Simulation summary

Al<sub>5</sub>Cu in No. 167 by PET-OMat-S (machine-learned potential) → bulk modulus K 79 GPa
Al<sub>2</sub>Ta in No. 191 by PBE → atomic volume 16.3 Å³ per atom
ordered Sn<sub>0.0625</sub>Ge<sub>0.3125</sub>Si<sub>0.625</sub> in No. 1, ε_[010] = -1.2%, uniaxial by PBEsol → total energy per atom referenced to zero strain 1.400 meV atom⁻¹, applied uniaxial stress (σ > 0 for tension) -1.702 GPa
MoSSe, two-dimensional (2D) nanosheet, biaxially strained in plane by +2% by HSE06@PBE (remark: doubtful) → ionization potential (IP) 5.58 eV
Al<sub>4</sub>Ni<sub>3</sub> in No. 12, ε_[001] = +1%, uniaxial by r2SCAN → mean density of states in a window of roughly ±0.2 eV centred on E<sub>F</sub> 0.478 states/eV per atom
ordered Zr<sub>0.75</sub>Ti<sub>0.25</sub>O<sub>2</sub> in No. 21 by GLLB-SC (remark: doubtful) → harmonic average of the effective mass of holes over crystal directions 3.695 m₀
TiAl<sub>2</sub>SrO<sub>6</sub> in No. 155 by PW91 → harmonic average of the effective mass of holes over crystal directions 1.379 m₀
LiAu (lithium auride) in No. 141 by PET-OMat-S (machine-learned potential) → formation energy from the elements -0.51 eV/atom
EuSiSb<sub>2</sub> in No. 156 by MACE-MPA-0 (machine-learned potential) → formation energy from the elements -0.07 eV/atom
GaAl2PAs2 in I-4m2, +1% biaxial strain in the (001) plane by PBE (remark: doubtful) → ε<sub>s</sub> 12.7
GaScO<sub>3</sub> in No. 194, biaxially strained by +2.4% in the (11-20) plane, cell otherwise fixed by HSE06 → computed lowest direct band-gap energy E<sub>dir</sub> 4.400 eV
antiperovskite tetracobalt nitride, nonmagnetic calculation by PBEsol → computed band-gap energy 0.00 eV
HgNaP in No. 129 by PBEsol → lowest optical-branch frequency at the BZ center (negative for an imaginary mode) -46.44 1/cm
TiTa in R-3m by PBEsol → atomic volume 17.4 Å³ per atom
Zn<sub>3</sub>Cd<sub>2</sub>MgSe<sub>6</sub> in No. 157, ε_[1-100] = +2.4%, uniaxial by LDA → effective mass of electrons 0.09 m₀
Se<sub>5</sub>S in No. 1, ε_[001] = +1%, uniaxial by PET-OMat-S+D3(BJ) (machine-learned potential) → atomic volume 25.0 Å³ per atom